Computed values

| Compound | Space group | System | Theory | Remark | Result |
|---|---|---|---|---|---|
| m-HfO2 | - | Mg_i center | r²SCAN with HSE06 band edges | further charges may be stable | number of unpaired electrons (q = +2) 0.00; number of unpaired electrons (q = +1) 1 |
| Zn2MoO4(TeO3) | P21 | O_i center | r²SCAN with HSE06 band edges | further charges may be stable | number of unpaired electrons (q = +2) 2; number of unpaired electrons (q = 0) 0.00; number of unpaired electrons (q = -2) 0.00 |
| B-Ta2O5 | C2/c | Sn on Ta's site | r²SCAN with HSE06 band edges | further charges may be stable | number of unpaired electrons (q = 0) 1; number of unpaired electrons (q = -1) 0.00 |
| Ba2LaTaO6 | C2/m | La_Ta center | r²SCAN with HSE06 band edges | further charges may be stable | number of unpaired electrons (q = -1) 1; number of unpaired electrons (q = -2) 0.00 |
| orthorhombic perovskite SrZrO3 | Pnma | Nb_Zr center | r²SCAN with HSE06 band edges | further charges may be stable | number of unpaired electrons (q = +1) 0.00; number of unpaired electrons (q = 0) 1; number of unpaired electrons (q = -1) 2; number of unpaired electrons (q = -2) 3 |
| Mg3Te2Se | Cc | interstitial Se | r²SCAN+rVV10 with HSE06 band edges | - | number of unpaired electrons (q = +2) 0.00; number of unpaired electrons (q = +1) 1; number of unpaired electrons (q = 0) 0.00; number of unpaired electrons (q = -2) 0.00 |
| Cu3PS4 | Pmn21 | V on Cu's site, site 2a at 0 0.15 0 | r²SCAN with HSE06 band edges | - | number of unpaired electrons (q = +2) 2; number of unpaired electrons (q = +1) 3; number of unpaired electrons (q = 0) 2; number of unpaired electrons (q = -1) 3; number of unpaired electrons (q = -2) 2 |
| low-temperature La2WO6 | - | V_La center, Wyckoff site 4a, x = 0.24, y = 0.05, z = 0.17 | r²SCAN with HSE06 band edges | further charges may be stable | number of unpaired electrons (q = +3) 0.00; number of unpaired electrons (q = +2) 1; number of unpaired electrons (q = +1) 2; number of unpaired electrons (q = 0) 1; number of unpaired electrons (q = -3) 0.00 |
| Sn(SO3)2 | P21/c | Sn_i center | r²SCAN with HSE06 band edges | further charges may be stable | number of unpaired electrons (q = +4) 0.00; number of unpaired electrons (q = +3) 1; number of unpaired electrons (q = +2) 0.00; number of unpaired electrons (q = 0) 0.00 |
| InGa3As4 | P-43m | Ga vacancy | r²SCAN+rVV10 with HSE06 band edges | - | number of unpaired electrons (q = +1) 0.00; number of unpaired electrons (q = -1) 2; number of unpaired electrons (q = -2) 1; number of unpaired electrons (q = -3) 0.00 |
| HgCd3Se4 | P-43m | Se_i center | r²SCAN+rVV10 with HSE06 band edges | - | number of unpaired electrons (q = +2) 0.00; number of unpaired electrons (q = +1) 1; number of unpaired electrons (q = 0) 0.00 |
| Cd5TeS4 | I-4m2 | Te_i center | r²SCAN+rVV10 with HSE06 band edges | - | number of unpaired electrons (q = +2) 0.00; number of unpaired electrons (q = +1) 1; number of unpaired electrons (q = 0) 0.00 |
| In2Ti2O7 | C2/m | interstitial In | r²SCAN with HSE06 band edges | - | number of unpaired electrons (q = +3) 0.00; number of unpaired electrons (q = +1) 0.00; number of unpaired electrons (q = 0) 1; number of unpaired electrons (q = -1) 0.00 |
| Na2BeSiO4 | P21/c | O vacancy, site 4e at 0.06 0.24 0.38 | r²SCAN with HSE06 band edges | further charges may be stable | number of unpaired electrons (q = +2) 0.00; number of unpaired electrons (q = +1) 1; number of unpaired electrons (q = 0) 0.00 |
| RuAsTe | P21/c | F_Te center | r²SCAN with HSE06 band edges | further charges may be stable | number of unpaired electrons (q = +1) 0.00; number of unpaired electrons (q = 0) 1; number of unpaired electrons (q = -1) 0.00 |
| Rb2Mg5As4 | Cmcm | vanadium at the magnesium position, Wyckoff position 8f (0, 0.36, 0.61) | r²SCAN+rVV10 with HSE06 band edges | - | number of unpaired electrons (q = +2) 1; number of unpaired electrons (q = +1) 2; number of unpaired electrons (q = 0) 3; number of unpaired electrons (q = -1) 4 |
| Ca2Sb2O7 | Imma | Li_Ca center, Wyckoff site 4a, x = 0, y = 0, z = 0 | r²SCAN with HSE06 band edges | further charges may be stable | number of unpaired electrons (q = 0) 1; number of unpaired electrons (q = -1) 0.00 |
| CuScS2 | P3m1 | P on S's site, site 1c at 2/3 1/3 0.14 | r²SCAN with HSE06 band edges | - | number of unpaired electrons (q = 0) 1; number of unpaired electrons (q = -1) 0.00 |
| Ge(TeO3)2 | P21/c | Cl on O's site, site 4e at 0.19 0.09 0.24 | r²SCAN with HSE06 band edges | - | number of unpaired electrons (q = +1) 0.00; number of unpaired electrons (q = 0) 1; number of unpaired electrons (q = -1) 0.00 |
| YAG (Y3Al5O12) | Ia-3d | Si_Al center, Wyckoff 24d, x = 0.38, y = 0, z = 0.25 | r²SCAN with HSE06 band edges | further charges may be stable | number of unpaired electrons (q = +1) 0.00; number of unpaired electrons (q = 0) 1 |
| Sr2TeF2 | I4/mmm | interstitial Sr | r²SCAN with HSE06 band edges | further charges may be stable | number of unpaired electrons (q = +2) 0.00; number of unpaired electrons (q = +1) 1; number of unpaired electrons (q = 0) 2 |
| KNb3O8 | Cmcm | W_Nb center, Wyckoff position 8f (0, 0.37, 0.06) | r²SCAN with HSE06 band edges | further charges may be stable | number of unpaired electrons (q = +1) 0.00; number of unpaired electrons (q = 0) 1 |
| zincblende GaP | F-43m | Ga_i center | r²SCAN with HSE06 band edges | - | number of unpaired electrons (q = +2) 1; number of unpaired electrons (q = +1) 0.00 |
| Ta3N5 | Cmcm | Cr on Ta's site, site 8f at 0 0.13 0.56 | r²SCAN with HSE06 band edges | - | number of unpaired electrons (q = +1) 0.00; number of unpaired electrons (q = 0) 1; number of unpaired electrons (q = -1) 2; number of unpaired electrons (q = -2) 3 |